Sr23Ca8MoO32 in P4/mmm
functional: DFT-r2SCAN
crystallographic density Dx: 4.70 g/cm³
formation energy ΔEcp relative to the most competing phases: 88 meV/atom
E_coh: 5.33 eV/atom